DFT results

1. bare Cu(100), ordered monolayer of the phosphonic acid C10H6F17O3P (R-PO(OH)2 → RPO3* + H2, R = 1H,1H,2H,2H-perfluorodecyl), 3.16 molecules per nm², 1 per cell: BEEF-vdW on rev-vdW-DF2 geometries (remark: not checked against measurements) average reaction energy per adsorbate (uncoated surface and gas as reference, negative = favourable) -1.68 eV, φ (uncoated substrate) 4.73 eV